Crystal  Space group  Theory  Result
P2TeO7  P21  DFT (r2SCAN)  D_calc 3.22 g cm⁻³; ΔE vs. competing phases -16 meV/atom; cohesive energy Ec 4.79 eV per atom
Al2O2ClF  P-1  r2SCAN+rVV10  volume per atom 13.6 Å^3/atom
Lu2CdTe4  Fd-3m  r2SCAN+rVV10  formation energy from the elements -1.25 eV per atom
YC6Te  P3m1  r2SCAN+rVV10  D_calc 4.05 g cm⁻³; ΔE vs. competing phases 93 meV/atom; cohesive energy Ec 6.96 eV per atom; Fermi-level density of states 0.24 per eV per atom
Cs2FeAs2  Ibam  DFT (r2SCAN)  volume per atom 35.5 Å^3/atom
MnTcO3  R32  r2SCAN+U  maximum on-site magnetic moment 4.09 μ_B; magnetization 0.00 T; ferromagnetic stabilization energy relative to the lowest competing magnetic order -221 meV per magnetic atom
SnBrF  Pnma  vdW-DF-cx  D_calc 5.07 g cm⁻³
Gd2Ir3Si5  Ibam  DFT (r2SCAN)  maximum on-site magnetic moment 7.05 μ_B; magnetization 0.00 T; absolute DOS spin polarization at EF 0.0 %; ferromagnetic stabilization energy relative to the lowest competing magnetic order -6 meV per magnetic atom